Calculated properties

| Crystal | System | Theory | Remark | Result |
|---|---|---|---|---|
| clean InP(110) | reaction AlMe3 → AlMe2* + Me* (dissociative adsorption), 1.47 nm² surface cell | r²SCAN+rVV10 | this method missed its lab check on barriers | activation energy from the adsorbed state 0.46 eV; transition-state energy relative to the separated reactants -0.99 eV; barrier for the reverse reaction 0.32 eV |
| Ge(111) surface with each topmost Ge atom bonded to one H atom | etch step (*Ge)GeHCl2 + HF(g) + H2O(g) → *GeH + GeHCl2F(g) + H2O(g) (HF breaking the last Ge-Ge back bond, with H2O as the proton's relay), 1.25 nm² surface cell | HSE06-D3(BJ)//r²SCAN+rVV10 with a ωB97M-V cluster correction | r2SCAN+rVV10 missed its lab check on barriers; a lower path may exist | activation energy from the adsorbed state 2.11 eV; transition-state energy relative to the separated reactants 1.37 eV; backward barrier from the surface-bound products 1.59 eV; overall reaction barrier, taken as the greatest climb from any state to a later one on the energy profile including desorption 2.11 eV |
| amorphous SiO2 with 2.1 OSiMe3 and 2.1 OH per nm² | etch step (*O)3Si(OSi(CH3)3) + HCl(g) → (*O)3SiCl + Si(CH3)3(OH)(g) (HCl replacing OSi(CH3)3), at the Si that starts bonded to O at 1.59, O at 1.61, O at 1.65 and O at 1.65 Å, whose 1.59 Å bond breaks, 1.45 nm² cell | r²SCAN+rVV10 | this method missed its lab check on barriers; a higher saddle may lie on the way; one patch of a glass that a learned potential made; one site of one small amorphous model; the saddle covers only a later part of the step | activation energy from the adsorbed state 1.36 eV; transition-state energy relative to the separated reactants 0.96 eV |
| H-covered Ge(001)-2×1 | reaction GeCl2(g) + H* → GeHCl2* (insertion in a surface bond) at a surface Sn atom next to Ge, 2.56 nm² cell | HSE06-D3(BJ)//r²SCAN+rVV10 | not checked against measurements | activation energy from the adsorbed state 1.03 eV; transition-state energy relative to the separated reactants 0.09 eV; barrier for the reverse reaction 1.56 eV; overall activation energy, largest rise from any state to a later one 1.03 eV |
| β-Si3N4(0001) with 6.0 Si-H and 6.0 NH per nm² | etch step (*N)2(*NH)SiH + H2O(g) → (*N)(*NH)SiH(OH) + *NH (H2O breaking the Si-N back bond (to *N)), 1.50 nm² cell | RPBE//r²SCAN+rVV10 | r2SCAN+rVV10 missed its lab check on barriers | activation energy from the adsorbed state 1.39 eV; transition-state energy relative to the separated reactants 1.43 eV; reverse activation barrier 0.16 eV; overall activation energy (maximum energy increase from any state to any subsequent state) 1.43 eV |
| a-InGaZnO₄, surface OH number density = 6.9 per nm² | etch step *Zn + *OH + HF(g) + NH3(g) → *Zn-F + H2O(g) + NH3(g) (HF turning OH into H2O, with NH3 as the proton's relay, with its F going to Zn), 1.16 nm² surface cell | rev-vdW-DF2//r²SCAN+rVV10 | not checked against measurements; a higher saddle may lie on the way; one patch of a glass that a learned potential made; the saddle covers only a later part of the step; the surface is metastable, as it has a lower form | activation barrier relative to the initial state 0.05 eV; transition-state energy relative to the separated reactants -1.61 eV |
| pristine α-Al₂O₃(0001) | ligand transfer O* + TiF4 → O-TiF3* + F*, which hands F to a top Al atom (originally bonded to 3 O), 1.37 nm² surface cell | HSE06-D3(BJ)//r²SCAN+rVV10 | not checked against measurements; a higher saddle may lie on the way | activation energy from the adsorbed state 0.10 eV; transition-state energy relative to the separated reactants -4.27 eV; reverse activation barrier, Ea,rev 0.15 eV |
| Si(100)-(2×1):H (one H per dimer atom) | reaction Si-H* + W(NtBu)2(NMe2)2 → Si-NMe2* + WH(NtBu)2(NMe2) (ligand's swap with surface hydrogen), 1.18 nm² supercell | r²SCAN+rVV10 | not checked against measurements | activation energy from the adsorbed state 0.98 eV; transition-state energy relative to the separated reactants 0.22 eV; backward activation energy from the adsorbed product complex 0.70 eV; overall barrier for reaction and desorption, taken as the largest uphill energy difference from any earlier to any later state 0.98 eV |